Computed values

| crystal | system | functional | electronic density of states near the Fermi level (within about 0.2 eV) [states/eV per atom] |
|---|---|---|---|
| ZrC | thin film exposing the (001) face, about 9 Å thick, with Hf for the outermost Zr | MS2 | 0.139 |